Simulation summary

Crystal	Space group	Case	Theory	Magnetic moment per atom [μ_B/atom]
CoAgCu<sub>3</sub>	R3m	(0001) in-plane biaxial strain of -2%	r²SCAN	0.36
Fe<sub>4</sub>Cu<sub>3</sub>Pt<sub>2</sub>	Imm2	-	HSE06	1.52
Rb<sub>4</sub>IrO<sub>4</sub>	C2/m	-	HSEsol	0.11
Rh<sub>2</sub>Ni	C2/m	at the lattice parameters of Co<sub>2</sub>Ni	PBEsol	0.06
NiB<sub>2</sub>O<sub>4</sub> (nickel(II) metaborate)	C2/c	moments aligned ↑↑↓↓	PBEsol	0.00
NiO	R-3m	+0.75% uniaxial strain along [1-100]	PBEsol	0.00
Fe<sub>7</sub>Co<sub>5</sub>PtNi	P4mm	at 20 GPa	PBEsol+SOC	2.02
LuPt<sub>2</sub>Ni	P4/mmm	-	WC	0.09
VRu4Ge3	I4/mmm	-	PBEsol	0.10
AlMoCo<sub>10</sub>	R-3	-	PBEsol	0.90
Cs<sub>2</sub>CrClBr<sub>5</sub>	I4mm	+2.4% biaxial strain parallel to (001), zero out-of-plane strain	rev-vdW-DF2+U	0.30
Ru<sub>2</sub>CoSi	F-43m	at the lattice parameters of Fe<sub>2</sub>CoSi	SCAN	0.64
NiZr<sub>4</sub>N<sub>5</sub>	I4/m	-	LDA (VWN)	0.12
MnCo<sub>2</sub>Zn<sub>3</sub>	Cmmm	(001) in-plane biaxial strain of +1%	LDA	0.83
Fe<sub>5</sub>Ge<sub>2</sub>	C2/m	ferromagnetically ordered	r²SCAN	1.86
KGeVCl<sub>6</sub>	C2	moments aligned ↑↑↓↓	LDA+U	0.00